* ordered LiTa0.75Nb0.25O3 [R3]: DFT-HSE06 formation energy -2.77 eV per atom
* Ag2GeHgS4 [Pc]: DFT-HSE06 formation energy -0.32 eV per atom
* B3MoNb [Cmcm]: DFT-r2SCAN formation energy -0.67 eV per atom
* ordered Cd0.25Zn0.75Te [P-43m]: DFT-r2SCAN formation energy -0.56 eV per atom
* HfMn6Sn6 [P6/mmm]: DFT-r2SCAN formation energy -0.10 eV per atom
* Co8LiO16 [P-1]: r2SCAN+U+rVV10 formation energy -0.95 eV per atom
* Magnéli phase O11V6: r2SCAN+U formation energy -2.49 eV per atom [experiment: formation enthalpy = -4096.8 kJ/mol, or -2.4977 eV/atom (298 K)]
* LiPrO2 [P21/c]: DFT-HSE06 formation energy -2.82 eV per atom